Simulation summary

MACE-MPA-0 (machine-learned potential) gives monoclinic GaAl6NAs6 in Cm, monoclinic a polycrystalline shear modulus in the Voigt-Reuss-Hill approximation of 31.31 GPa, an isotropic Young's modulus in the Voigt–Reuss–Hill (VRH) scheme of 82.63 GPa, a Poisson's ratio (Hill) of 0.319, a Vickers hardness H_V from an empirical formula of 4.728 GPa, a longitudinal sound velocity v_l (polycrystalline) of 5.515 km s⁻¹ and a transverse acoustic velocity v_T in polycrystalline form of 2.841 km s⁻¹.
DFT-LDA gives tetragonal Cr2NiCu in P4/mmm, tetragonal a density of states N(E) averaged over approximately E_F ± 0.4 eV of 1.105 states/eV per atom, a maximum site-projected spin moment of 0.614 μ_B, a magneto-crystalline anisotropy energy per atom (positive values indicate an easy axis) of 0.005 meV atom⁻¹, a MAE per unit volume (positive for easy-axis anisotropy) of 0.075 MJ/m³ and an atomic orbital magnetic moment (most magnetic element) of -0.001 μ_B.
GGA-PBEsol gives tetragonal Ca2LuNi7P3 in I-4m2, tetragonal a c33 of 200.7 GPa, a c44 of 66.32 GPa, a Poisson's ratio (Hill) of 0.316, a longitudinal sound velocity v_l (polycrystalline) of 5.573 km s⁻¹, a transverse acoustic velocity v_T in polycrystalline form of 2.892 km s⁻¹ and a Debye temperature from elastic constants of 397.8 K.
r2SCAN meta-GGA gives ZrNbAl6 in Amm2 (on the lattice of ZrNbZn6) a density of states N(E) averaged over approximately E_F ± 0.4 eV of 0.460 states/eV per atom.
optB88-vdW predicts that LaFeSi3 in I4mm (-4.5% uniaxial strain along [110]) has a calculated energy gap of 0.00 eV.
SevenNet-l3i5 (machine-learned potential) gives tetragonal WPd4 in I4/m, tetragonal a polycrystalline shear modulus in the Voigt-Reuss-Hill approximation of 54.92 GPa, an isotropic Young's modulus in the Voigt–Reuss–Hill (VRH) scheme of 151.0 GPa, a c11 of 273.5 GPa, a c12 of 160.6 GPa, a c13 of 176.0 GPa and a c33 of 235.2 GPa.
PET-MAD-S 1.6 (machine-learned potential) gives orthorhombic MgLu3Rh3Zn2 in Amm2, orthorhombic (remark: without LO-TO splitting) a highest optical phonon frequency at Γ of 289 cm⁻¹.
GGA-PBEsol predicts that Pd2Ga in I4/mcm (remark: without LO-TO splitting) has a highest optical phonon frequency at Γ of 288 cm⁻¹.